Calculated properties

1. PtK2Te2 (C2/m), neutral Pt vacancy (V_Pt), cell size N_atoms = 35: PBEsol computed width of the largest electronic gap close to EF 0.576 eV, computed energy gap between occupied and unoccupied states 0.154 eV
2. Pd12Ti3Zr (P4/mmm), neutral Pd vacancy (V_Pd) (site 3 of 5), supercell size: 32 atoms, reference: pure elements: r2SCAN formation energy 2.3 eV